## Zr5NiZn4 [P4/mmm], (101) surface, 9.6 Å film
DFT-LDA results
vacuum work function: 4.1 eV